{"formula": "Ni₂Bi", "sg": "Pmma, No. 51", "xc": "r2SCAN+rVV10", "formation enthalpy [eV/atom]": 0.04}
{"formula": "Y6O8(O2)", "sg": "C2/m", "xc": "r2SCANh", "formation enthalpy [eV/atom]": -3.59}
{"formula": "V₃BO", "sg": "Cmcm, No. 63", "xc": "r2SCAN meta-GGA", "formation enthalpy [eV/atom]": -1.25}
{"formula": "Nb₃Mn₂Pd", "sg": "I4₁/amd, No. 141", "xc": "r2SCAN meta-GGA", "formation enthalpy [eV/atom]": -0.03}